crystal  symmetry  case  theory  remark  result
Ti2SnO6  P42/mnm  -  HSE06  -  enthalpy of formation -2.65 eV per atom
trigonal Ca4Au2Se3 (calcium gold selenide)  P-3m1, trigonal  -  r2SCAN  -  theoretical smallest direct band-gap energy Eg,dir 1.60 eV; theoretical band gap with SOC 0.93 eV
monoclinic Cu2BeSiTe4  Pc, monoclinic  -  HSE06  -  theoretical smallest direct band-gap energy Eg,dir 1.63 eV; theoretical band gap with SOC 1.09 eV
hexagonal KNbO2 (potassium niobium oxide)  P-6m2, hexagonal  -  G0W0 with the Bethe-Salpeter equation (from r2SCAN)  estimated for the indirect exciton, with the direct one at 2.08 eV  theoretical G0W0+BSE optical gap 1.68 eV
trigonal Na4Sn3GeP4  P3m1, trigonal  -  HSE06  -  theoretical smallest direct band-gap energy Eg,dir 1.34 eV
Dy2Mg2NiCuBi4  R3m  (01-18) surface  r2SCAN  on the second side of (01−18), with the saddle 0.58 eV below the gas  activation barrier Ea for dissociative adsorption of H2(g) calculated with the r2SCAN functional 0 eV
orthorhombic Li4ZnTeO6  Fddd, orthorhombic  ion: O, by: vacancy, directions: 1  HSE06 (on a learned potential's structures, which DFT didn't relax again where its forces were small, with any size correction from that potential's own relaxations, and in HSE06's lattice)  here with no correction for the supercell's size  activation energy for oxygen migration by the vacancy mechanism along the most favourable path, calculated with HSE06 2.43 eV
Co2Ni2Ga3  R3  -  r2SCAN  -  bulk modulus K 177 GPa
PbAl2O4  Pna21  -  r2SCAN  -  bulk modulus K 42 GPa
tetragonal NaCeGe2N4  I-4, tetragonal  -  HSE06  -  theoretical energy gap 3.61 eV
orthorhombic Os2GeSi2  Pbcn, orthorhombic  -  r2SCAN  -  volumetric mass density 11.69 g cm⁻³; ΔE vs. competing phases 32 meV atom⁻¹; atomisation energy per atom 6.18 eV per atom
trigonal dihafnium nitride  P-3m1, trigonal  (01-11)-oriented surface  r2SCAN  -  electron work function 3.95 eV
orthorhombic SrNb2O4 (strontium niobium oxide)  Pmm2, orthorhombic  -  r2SCAN  -  magnetization M 0.00 μB per atom
monoclinic AgZnBeAlTe4  Pc, monoclinic  -  derived from a search for surface states (r2SCAN+rVV10)  may differ on a face or cut of like energy  semilocal Eg(surface)/Eg(bulk) 100 %
Ti6NbV7S26  P-3  (0001) surface  the study of adsorption in HSE06 (starting from r2SCAN's structures)  on one of two sides that nearly tie  HSE06 ΔE_ads(H) -0.74 eV
orthorhombic CaSi2Se5  Cmce, orthorhombic  -  HSEsol  -  enthalpy of formation -0.93 eV per atom